Calculated properties

a-In–Ga–Zn–O with cation ratio In:Ga:Zn = 1:2:1, O atom (bonded to 2 In and 1 Ga; 2.53 Å from the defect) at interstitial H (charge -1; as a hydroxyl; nearest metals In at 2.6 Å, Ga at 2.6 Å, In at 2.6 Å, Ga at 2.9 Å and Ga at 3.3 Å); r2SCAN meta-GGA (remark: not checked against measurements; a learned potential made the glass; metals trap two of the electrons, and in HSE06 such forms are almost never as stable as charge +1; includes a lasting rearrangement of the glass; without the cell's charged background, about 0.2 eV higher per unit of positive charge; with the core hole its sign may differ); O 1s binding energy shift in the initial-state approximation, relative to the O mean in the pristine film -0.20 eV; initial-state chemical shift of the O 1s XPS binding energy from the same atom's defect-free value 0.13 eV
methylated amorphous SiO2 (a model of SiOCH), with 2.8 Si-CH3 and 1.4 OH per nm², reaction O-H* + Ru(EtCp)2 → O-Ru(EtCp)* + EtCpH (Ru(EtCp)2 = bis(ethylcyclopentadienyl)ruthenium) at a full inhibitor layer of butyltrihydroxysilane (bound by Si(nBu)(OH)3 → SiC4H11O3* + H*; 2.8 per nm²), 1.45 nm² cell; rev-vdW-DF2//r²SCAN+rVV10 (remark: not checked against measurements; a higher saddle may lie on the way; a lower path may exist; one patch of a glass that a learned potential made; the slab may have a lower form); transition-state level, with the zero of energy at the separated reactants 3.57 eV; activation barrier relative to the adsorbed state 4.33 eV; E_TS(inhibited) − E_TS(uninhibited), each at its best site 2.37 eV
TiSi2 [Cmcm]; r2SCAN meta-GGA (remark: not checked against measurements); E_f(Schottky) per formula unit, defects at infinite separation 2.70 eV; antisite pair formation energy (non-interacting defects) 5.07 eV; Ti Frenkel pair formation energy for well-separated defects 6.81 eV; Si Frenkel pair formation energy for well-separated defects 5.16 eV
otherwise clean 1 ML Ge/Si(001)-(2×1), reaction SiH2CH3* → SiH2* + CH3* (decomposition of an adsorbed fragment; the group's CH3 moves to a surface Ge atom that is two bonds from its site, and its Si atom bonds to a surface Ge atom that is two bonds from its site) at the two atoms of one dimer (Ge-SiH2CH3 and Ge-H), A = 2.36 nm² per surface cell; HSE06-D3(BJ)//r²SCAN+rVV10 (remark: not checked against measurements); reaction energy for forming the product at the most favorable site found -0.14 eV
amorphous InGaZnO4, Ga atom (neighbours O at 1.89, 1.94, 1.97 and 2.00 Å; H at 1.59 Å; nearest metal Ga at 2.79 Å; 1.59 Å from the defect) at interstitial H (charge -1; as H on metal; nearest metals Ga at 1.6 Å, Zn at 1.8 Å, Ga at 2.9 Å, In at 3.0 Å and Ga at 3.2 Å); LAK ΔSCF on r²SCAN geometries (remark: not checked against measurements; a learned potential made the glass; usually not the lowest form at this charge; without the cell's charged background, about 0.2 eV higher per unit of positive charge); E_B(Ga 2p) − ⟨E_B(Ga 2p, defect-free film)⟩ -0.10 eV
bare Ru(0001), reaction [C2H3O2]* + HfCpCl3 → Cl* + [C2H3O2]Hf(C5H5)Cl2* (HfCpCl3 = trichloro(cyclopentadienyl)hafnium) at a full inhibitor layer of acetic acid (bound by AcOH → C2H3O2* + ½ H2; 7.6 per nm²), less one molecule per cell,, 1.57 nm² cell, gas at 10 Pa; transition-state theory on rev-vdW-DF2//r²SCAN+rVV10 (remark: not checked against measurements; with estimated vibrations); lg(r_net / s⁻¹) per site, competing pathways excluded, T = 150 °C -10.7; lg(r_net / s⁻¹) per site, competing pathways excluded, T = 250 °C -9.1; lg(r_net / s⁻¹) per site, competing pathways excluded, T = 350 °C -8.0
Ta(NMe2)5 adsorbed on fluorinated monoclinic HfO2(-111), with 18.3 F per nm², coverage 0.76 per nm², intact; rev-vdW-DF2//r²SCAN+rVV10 (remark: not checked against measurements; the surface is metastable, as it has a lower form; a bond of the surface opens); adsorption energy, defined as E(adsorbate/surface) − E(surface) − E(free adsorbate) -1.84 eV
a-In–Ga–Zn–O with cation ratio In:Ga:Zn = 4:2:3, Ga atom (bonded to 4 O at 1.80 to 1.88 Å), melt-quench model no. 3, without defects; r2SCAN meta-GGA (remark: such values missed their lab check; a learned potential made the glass; the sign means little, as η is near 1); nuclear quadrupole coupling constant C_Q of ⁷¹Ga -15.4 MHz; η (EFG) 1
polar orthorhombic (Pca21) ZrO2 with Ce on 12.5% of the cation sites, (001) film at +2% biaxial strain, one quasi-random Zr28Ce4O64 cell, single domain, axis 1 the long one and 3 along the polarization as counted from fluorite; DFT-LDA (remark: not checked against measurements); out-of-plane d33,f of a substrate-clamped film -7.71 pm/V
bare TiO2 rutile (110) surface, surface Ti atom (bonded to 5 O, and to Cl of the adsorbate; 1.4 Å below the adsorbate-free surface's top heavy atom; one of 2 alike) beside the adsorbed product of the step MoO2Cl2 → MoO2Cl* + Cl*, surface coverage 0.87 nm⁻²; HSE06 ΔSCF on r²SCAN+rVV10 geometries (remark: its lab check passed, but had no case like this; its calibration, in a metal, may not carry over; the product may have lower forms; less sure, as electrons probably drifted into a level that the hole pulls down; less sure for a transition metal in a compound); Ti 2p3/2 XPS peak position on a binding-energy scale zeroed at the adsorbate-free surface's vacuum level and calibrated with one measured line 464.18 eV
gaseous GeMe(SiH3), name: methyl(silyl)germanium; ωB97M-V//ωB97X-D3(BJ); Ge 4p character of the orbital vacated on vertical ionization 51 %; Si 3p character of the orbital vacated on vertical ionization 16 %; Ge 4s character of the orbital vacated on vertical ionization 14 %; H 1s character of the orbital vacated on vertical ionization 10 %; r_rms (ionized orbital, vertical ionization) 1.9 Å
CoSi2(111) slab with one C atom substituted at the Co site 0.7 Å below its Si-terminated surface; RPBE on rescaled rev-vdW-DF2 geometries (remark: the same calculation in rev-vdW-DF2 missed its lab check on pure metals; the thin clean slab is slightly more stable with its upper planes slid); formation energy of substitutional C from gaseous CH4, yielding 2 H2(g) and ferromagnetic bulk Co 4.31 eV; ΔE_seg (this site minus the equivalent site at 3.8 Å depth) -0.27 eV
a-In–Ga–Zn–O with cation ratio In:Ga:Zn = 1:3:2, O atom (of a hydroxyl; neighbours Ga at 1.97 Å (which has 4 O), Zn at 2.00 Å (4 O), Zn at 2.08 Å (4 O); H at 1.013 Å; 1.01 Å from the defect) at interstitial H (charge +1; as a hydroxyl; nearest metals Ga at 2.5 Å, Zn at 2.6 Å, Zn at 2.6 Å, Zn at 2.7 Å and Zn at 2.7 Å), broadened by 1 eV, energy scale aligned to the experimental peak of ZnO; r²SCAN with half a core hole (remark: not checked against measurements; a learned potential made the glass); σ_peak (O K-edge absorption, 1st of 3 peaks) 1.05 Mb; X-ray absorption cross-section σ at the 2nd of 3 O K-edge peaks 1.29 Mb; photoabsorption cross-section σ at the 3rd of 3 O K-edge peaks 0.69 Mb
gas-phase ligand exchange MoH2Cp2 + Al(CH3)3 → MoH(CH3)Cp2 + AlH(CH3)2; transition-state theory with Eckart tunneling on PBE0-D3(BJ)//ωB97X-D3(BJ) (remark: not checked against measurements); log10 rate constant (cm3 molecule-1 s-1, 100 °C, high-P limit) -35.3; log10 rate constant (cm3 molecule-1 s-1, 200 °C, high-P limit) -31.1; log10 rate constant (cm3 molecule-1 s-1, 300 °C, high-P limit) -28.4; log10 rate constant (cm3 molecule-1 s-1, 400 °C, high-P limit) -26.4
isolated W adatom on W(110) with 0.25 ML of Ru substituted into the surface layer; transition-state theory on RPBE with r²SCAN+rVV10's prefactor (remark: not checked against measurements; the added element's arrangement is assumed); rate constant k_hop(25 °C) per path, easiest direction 1.9e-08 s⁻¹; rate constant k_hop(100 °C) per path, easiest direction 0.00021 s⁻¹; rate constant k_hop(250 °C) per path, easiest direction 8.1 s⁻¹; rate constant k_hop(400 °C) per path, easiest direction 2900 s⁻¹
amorphous Al2O3 with 7.2 OH per 100 Å² of surface, full inhibitor layer of methanethiol (bound by MeSH + OH* → CH3S* + H2O), grafting density 4.5 molecules/nm², 1.11 nm² simulation cell; HSE06-D3(BJ)//r²SCAN+rVV10 (remark: r2SCAN+rVV10 missed its lab check on layers' densities and losses; one patch of a glass that a learned potential made; the full layer is unfavourable at 200 °C and 100 Pa; the slab has a lower form); average ΔE of reaction per molecule 0.09 eV; adsorption reaction energy of the weakest-bound molecule in the layer (negative = exothermic) 0.00 eV